DFT results

Formula; Space group; System; Functional; Result
nickel monoaluminide (NiAl); #221; interstitial S diffusion, at the top of the highest barrier on the 3D diffusion pathway, 2 Ni and 3 Al neighboring S; r2SCAN; "lower local-mode energy ħω_⊥ of sulfur transverse to the path (frozen host) 55 meV; higher S vibrational frequency ħω normal to the jump path in a rigid host lattice 56 meV"
W; Im-3m; interstitial S, most stable site, S next to 6 W; r2SCAN; "smallest ħω of the three localized S modes in a rigid host lattice 45 meV; intermediate ħω of the three localized S modes in a rigid host lattice 45 meV; highest of the three localised-mode energies of sulfur (frozen host) 82 meV"